Simulation summary

Task: estimate the HSE result for N on the O site adjacent to Al on the Hf site (N_O–Al_Hf) in HfZrO₄ (HZO) (space group No. 7) (polar orthorhombic phase, Hf and Zr in alternate (001) planes, charge +3, spin 1/2, on the O site with 2 Hf and 1 Zr at a mean 2.11 Å, about C1 symmetry, nucleus: O with 1 Al at 1.89 Å, 1 Hf at 2.15 Å and 2 Zr at 2.23 to 2.28 Å, 2.61 Å from the atom with the most spin).
Answer: smallest-magnitude principal value of the ¹⁷O hyperfine tensor 1.03 MHz, ¹⁷O A-tensor eigenvalue of intermediate magnitude 1.26 MHz, principal component of A(¹⁷O) with the largest absolute value -4.75 MHz and core-polarisation term of the isotropic ¹⁷O HFCC 1.27 MHz

Task: estimate the HSE result for Si on the Zr site adjacent to Nb on the Zr site (Si_Zr–Nb_Zr) in monoclinic zirconium dioxide (charge -1, spin 1, about C1 symmetry, nucleus: O with 3 Zr at 2.13 to 2.25 Å and 1 Nb at 2.21 Å, 2.21 Å from the atom with the most spin).
Answer: smallest-magnitude principal value of the ¹⁷O hyperfine tensor -1.06 MHz, ¹⁷O A-tensor eigenvalue of intermediate magnitude 1.60 MHz, principal component of A(¹⁷O) with the largest absolute value 4.70 MHz and core-polarisation term of the isotropic ¹⁷O HFCC 0.82 MHz

Q: What does HSE give for Zr on the Hf site adjacent to Nb on the Hf site (Zr_Hf–Nb_Hf) in monoclinic hafnia (charge -1, spin 1, about C1 symmetry, nucleus: O with 3 Hf at 2.12 to 2.23 Å and 1 Nb at 2.22 Å, 2.22 Å from the atom with the most spin)?
A: The smallest-magnitude principal value of the ¹⁷O hyperfine tensor is 1.21 MHz, the ¹⁷O A-tensor eigenvalue of intermediate magnitude is -3.81 MHz, the principal component of A(¹⁷O) with the largest absolute value is 4.09 MHz and the core-polarisation term of the isotropic ¹⁷O HFCC is 1.04 MHz.